## Ba2CaOsO6 (space group Fm-3m)
r2SCAN meta-GGA results
site magnetic moment (max.): 0.90 μB
μ_0M_s: 0.16 T
abs((N_↑ − N_↓)/(N_↑ + N_↓)) at E_F: 100 %
energy advantage of parallel spin alignment over the best alternative arrangement: 5 meV per magnetic atom

## arsenopyrite-type FeAsTe
HSE06 hybrid DFT results
calculated smallest valence-to-conduction band separation at the same k-point: 1.62 eV

## BaBF₅ (space group P2₁/m)
HSE06 hybrid DFT results
calculated smallest valence-to-conduction band separation at the same k-point: 10.02 eV
calculated E_g (with SOC): 9.96 eV

## HfSiO4 (space group I41/amd)
the Bethe-Salpeter equation (on r²SCAN's bands) results
Bethe-Salpeter binding energy E_b of the first singlet exciton: 1.203 eV
singlet–triplet energy gap ΔE_ST: 130.6 meV
E(first non-dark singlet) − E(S_1): 1 meV